First-principles data

1. PbF2 (Fm-3m), +1.5% shear strain between [110] and [001]: PBE total (electronic + ionic) dielectric constant 35.4; vs experimental value: unstrained PbF2 (cubic, Fm-3m): static permittivity 29.3 (temperature doubtful, printed as about 20 K)
2. monoclinic indium aluminum nitride In3Al5N8 (Pm): PBEsol total (electronic + ionic) dielectric constant 10.3
3. wurtzite ZnTe, +3% biaxial (0001) strain at constant perpendicular cell length: PBEsol (remark: doubtful) total (electronic + ionic) dielectric constant 12.0; vs experimental value: unstrained ZnTe (cubic, F-43m): static permittivity 10.4 (300 K)
4. half-Heusler FeTaSb (F-43m): PBEsol total (electronic + ionic) dielectric constant 35.6